At the r2SCAN meta-GGA level, copper at an interstitial site (Cu_i) in rutile titanium(IV) oxide shows a Bader charge of the Cu atom (defect charge +2) of 1.17 e and a Bader charge of the Cu atom (defect charge +1) of 0.84 e.
At the r2SCAN meta-GGA level, copper replacing magnesium (Cu_Mg) in normal spinel magnesium aluminium oxide shows a Bader charge of the Cu atom (defect charge +2) of 1.43 e, a Bader charge of the Cu atom (defect charge +1) of 1.39 e, a Bader charge of the Cu atom (defect charge 0) of 1.21 e and a Bader charge of the Cu atom (defect charge -1) of 0.67 e.
At the r2SCAN+rVV10 level, a top Cu atom (originally bonded to 4 Cl) carrying 1 DME (DME = 1,2-dimethoxyethane) on CuCl2(001) slab (1.67 nm² surface cell) (remark: a lower magnetic state may exist; a state may be metastable) shows a Bader charge of the Cu atom of 1.07 e, a total Bader charge of the ligands of 0.10 e, an outward displacement of the Cu atom of 1.46 Å, a length of the Cu atom's shortest bond to the surface of 2.25 Å and a number of the Cu atom's remaining bonds to the surface of 4.
According to r2SCAN+rVV10, Cu on Zn's site in ZnTe (F-43m) has a Bader charge of the Cu atom (defect charge 0) of 0.25 e and a Bader charge of the Cu atom (defect charge -1) of 0.20 e.
At the r2SCAN meta-GGA level, copper at an interstitial site (Cu_i) in YAG (yttrium aluminium garnet) shows a Bader charge of the Cu atom (defect charge +2) of 1.07 e and a Bader charge of the Cu atom (defect charge +1) of 0.55 e.
At the r2SCAN meta-GGA level, copper at an interstitial site (Cu_i) in zinc-blende Ge0.5Si0.5 shows a Bader charge of the Cu atom (defect charge +1) of 0.22 e and a Bader charge of the Cu atom (defect charge 0) of 0.03 e.
According to r2SCAN+rVV10, copper replacing germanium (Cu_Ge) in alpha-germanium(II) telluride (R3m, No. 160) has a Bader charge of the Cu atom (defect charge -1) of 0.20 e.
According to r2SCAN meta-GGA, copper replacing gallium (Cu_Ga) in CuAu-ordered Ga0.5Al0.5As (ordered alloy) (remark: this charge state isn't settled) has a Bader charge of the Cu atom (defect charge 0) of 0.31 e.
At the r2SCAN meta-GGA level, copper replacing aluminum (Cu_Al) in α-aluminium trifluoride (remark: this charge state isn't settled) shows a Bader charge of the Cu atom (defect charge +1) of 1.87 e.